Computed values

double perovskite barium magnesium tungstate / r²SCAN / binding energy of a hydrogen-like donor: 79.3 meV / orbital radius of a hydrogen-like donor: 4.5 Å / static permittivity that screens a point charge: 20.5
Sr3AlSb3 (#64) / r2SCAN+rVV10 / binding energy of a hydrogen-like donor: 28.8 meV / orbital radius of a hydrogen-like donor: 16.0 Å / static permittivity that screens a point charge: 15.7
CuCd2InS4 (I-42m) / r²SCAN / binding energy of a hydrogen-like donor: 14.7 meV / orbital radius of a hydrogen-like donor: 46.6 Å / static permittivity that screens a point charge: 10.5
AgZn2InS4 (I-42m) / r²SCAN / binding energy of a hydrogen-like donor: 30.1 meV / orbital radius of a hydrogen-like donor: 26.1 Å / static permittivity that screens a point charge: 9.2
Mg2InSbN4 (Pmn21) / r²SCAN / binding energy of a hydrogen-like donor: 28.5 meV / orbital radius of a hydrogen-like donor: 26.6 Å / static permittivity that screens a point charge: 9.5
NaMgAs (#129) / r2SCAN+rVV10 / binding energy of a hydrogen-like donor: 12.1 meV / orbital radius of a hydrogen-like donor: 40.5 Å / static permittivity that screens a point charge: 14.7
Fr3As2Cl9 (Pnma) / r²SCAN / binding energy of a hydrogen-like donor: 60.7 meV / orbital radius of a hydrogen-like donor: 7.2 Å / static permittivity that screens a point charge: 19.8
Sb3AsS6 (#26) / r2SCAN+rVV10 / binding energy of a hydrogen-like donor: 5.0 meV / orbital radius of a hydrogen-like donor: 30.6 Å / static permittivity that screens a point charge: 52.3
Cd2Zn2TeSe3 (#5) / r2SCAN+rVV10 / binding energy of a hydrogen-like donor: 14.8 meV / orbital radius of a hydrogen-like donor: 48.2 Å / static permittivity that screens a point charge: 10.1
Cd4Se3S (#31) / r2SCAN+rVV10 / binding energy of a hydrogen-like donor: 18.1 meV / orbital radius of a hydrogen-like donor: 42.1 Å / static permittivity that screens a point charge: 9.4
Ga2Si2O7 (#12) / r²SCAN / binding energy of a hydrogen-like donor: 61.0 meV / orbital radius of a hydrogen-like donor: 10.5 Å / static permittivity that screens a point charge: 11.4
AgZn2AlSe4 (#121) / r2SCAN+rVV10 / binding energy of a hydrogen-like donor: 24.8 meV / orbital radius of a hydrogen-like donor: 32.0 Å / static permittivity that screens a point charge: 9.0